First-principles data

r2SCAN+rVV10 gives In2Se [P-3m1] an ε1 at 633 nm of 12 and an imaginary relative permittivity (2nk) at 633 nm of 26. DFT-r2SCAN predicts that Y3Zn9Ga2 [Immm] has a minimum Zn–Zn interatomic distance of 2.50 Å, a shortest Zn–Ga bond length of 2.53 Å and a shortest Y–Zn bond length of 3.03 Å. r2SCAN+rVV10 predicts that K3AcU2Te6 [C2/m] has an effective density of states for holes at T = 300 K of 8.5e+20 per cm³, a valence-band separation Ev1 − Ev2 within the VBM spin channel of 0.00 eV and an energy separation between the spin-up and spin-down valence-band maxima of 1.51 eV. DFT-r2SCAN gives CaWO4 [I41/amd] an incompressibility of 81 GPa. In experiments on CaWO4 (scheelite, I41/a), the bulk modulus is 76.5 GPa (single crystal, 298 K, adiabatic). DFT-r2SCAN gives NiAuZn2 [I4/mmm] a Zn quadrupolar coupling magnitude of 6.89 MHz and a highest zero-field quadrupole resonance frequency of the Zn nuclei of 2.07 MHz. DFT-r2SCAN predicts that Sn3GeO5 [P2_1] has an electron effective mass m* of 0.80 mₑ. DFT-r2SCAN predicts that Ag2F5 [C2/c] has a shortest Ag–F bond length of 1.96 Å. r2SCAN+U gives Ba2UVO6 [R-3m] a fully spin-polarised energy range at the top of the valence band of 2.02 eV and an E_CBM(opposite spin) − E_CBM of 0.90 eV.